Simulation summary

GGA-PBEsol predicts that copper diselenide (CuSe2) (space group R-3m) has a volumetric mass density of 6.11 g/cm^3 and an electronic density of states at the Fermi level N(EF) of 0.47 per eV per atom.
r2SCAN+U predicts that potassium trifluoroferrate(II) (KFeF3) (space group Ibam) has a volumetric mass density of 3.61 g/cm^3 and an E_hull (compound itself excluded from the hull) of -25 meV/atom.
r²SCAN predicts that BiCuSr (space group P63/mmc) has a volumetric mass density of 7.20 g/cm^3, an E_hull (compound itself excluded from the hull) of 36 meV/atom, a cohesive energy of 3.30 eV/atom and an electronic density of states at the Fermi level N(EF) of 0.01 per eV per atom.
r2SCAN+rVV10 gives Hf2N2S (space group P-3m1) a volumetric mass density of 9.81 g/cm^3, an E_hull (compound itself excluded from the hull) of 15 meV/atom and a cohesive energy of 7.25 eV/atom.
r2SCAN+rVV10 gives Pb3O2(SeO4) (space group P21/m) a volumetric mass density of 7.87 g/cm^3, an E_hull (compound itself excluded from the hull) of 6 meV/atom and a cohesive energy of 4.09 eV/atom.
r²SCAN gives Re2MoTa (space group Fm-3m) a volumetric mass density of 17.18 g/cm^3, an E_hull (compound itself excluded from the hull) of 81 meV/atom, a cohesive energy of 7.35 eV/atom and an electronic density of states at the Fermi level N(EF) of 0.63 per eV per atom.
r2SCAN+rVV10 gives SbAsP2 (space group Cm) a volumetric mass density of 4.59 g/cm^3 and a cohesive energy of 3.15 eV/atom.
r2SCAN+rVV10 gives Mo3KSe3 (space group P63/m) a volumetric mass density of 5.92 g/cm^3, an E_hull (compound itself excluded from the hull) of -114 meV/atom and a cohesive energy of 4.69 eV/atom.
r²SCAN predicts that NaSbTeO6 (space group P312) has a volumetric mass density of 5.06 g/cm^3, an E_hull (compound itself excluded from the hull) of -51 meV/atom and a cohesive energy of 4.01 eV/atom.
r²SCAN predicts that NiAcSb (space group P63/mmc) has a volumetric mass density of 8.77 g/cm^3, an E_hull (compound itself excluded from the hull) of 101 meV/atom, a cohesive energy of 4.48 eV/atom and an electronic density of states at the Fermi level N(EF) of 0.34 per eV per atom.
GGA-PBEsol gives Rb3Au3P2 (space group R-3m) a volumetric mass density of 6.69 g/cm^3.
r²SCAN gives ZnTbSbO (space group P4/nmm) a volumetric mass density of 7.68 g/cm^3 and an E_hull (compound itself excluded from the hull) of 10 meV/atom.
r²SCAN predicts that AuCaSb (space group P63mc) has a volumetric mass density of 7.90 g/cm^3, an E_hull (compound itself excluded from the hull) of -105 meV/atom, a cohesive energy of 3.61 eV/atom and an electronic density of states at the Fermi level N(EF) of 0.02 per eV per atom.
r²SCAN predicts that AgLiTe (space group Pnma) has a volumetric mass density of 5.91 g/cm^3, an E_hull (compound itself excluded from the hull) of 30 meV/atom and a cohesive energy of 2.86 eV/atom.
r2SCAN+rVV10 gives Ag2GeS3 (space group Cmc21) a volumetric mass density of 4.85 g/cm^3, an E_hull (compound itself excluded from the hull) of 7 meV/atom and a cohesive energy of 3.55 eV/atom. Experimentally, it has a density of 4.82 g/cm³ (orthorhombic, experimental).
r²SCAN gives CaYPt2 (space group Fm-3m) a volumetric mass density of 10.36 g/cm^3, an E_hull (compound itself excluded from the hull) of 43 meV/atom, a cohesive energy of 5.52 eV/atom and an electronic density of states at the Fermi level N(EF) of 0.42 per eV per atom.
optB86b-vdW predicts that indium thiobromide (InSBr) (space group Pmmn) has a volumetric mass density of 4.76 g/cm^3 and an E_hull (compound itself excluded from the hull) of 13 meV/atom.
r²SCAN predicts that Zn3MgLiP3 (space group Cm) has a volumetric mass density of 3.78 g/cm^3 and a cohesive energy of 2.75 eV/atom.
r2SCAN+rVV10 predicts that AgSc4C2I (space group P-6m2) has a volumetric mass density of 5.12 g/cm^3, an E_hull (compound itself excluded from the hull) of 50 meV/atom, a cohesive energy of 5.29 eV/atom and an electronic density of states at the Fermi level N(EF) of 0.48 per eV per atom.
r2SCAN+rVV10 predicts that NbSe2Br2 (space group C2/m) has a volumetric mass density of 5.30 g/cm^3, an E_hull (compound itself excluded from the hull) of -18 meV/atom and a cohesive energy of 3.93 eV/atom.
r2SCAN+D4 gives bismuth tellurium bromide (BiTeBr) (space group P3m1) a volumetric mass density of 6.48 g/cm^3 and an E_hull (compound itself excluded from the hull) of -38 meV/atom. In experiments on it, the density is 6.65 g/cm³ (experimental density).
r²SCAN predicts that Sc2(SeO3)3·3H2O (space group R3c) has a volumetric mass density of 3.11 g/cm^3, an E_hull (compound itself excluded from the hull) of -2 meV/atom and a cohesive energy of 4.36 eV/atom.
r²SCAN predicts that WSeBr4 (space group Cc) has a volumetric mass density of 4.80 g/cm^3, an E_hull (compound itself excluded from the hull) of 8 meV/atom and a cohesive energy of 3.18 eV/atom.
r2SCAN+rVV10 predicts that Zr5Ba5Ge2S19 (space group P21/m) has a volumetric mass density of 4.17 g/cm^3, an E_hull (compound itself excluded from the hull) of 28 meV/atom and a cohesive energy of 5.27 eV/atom.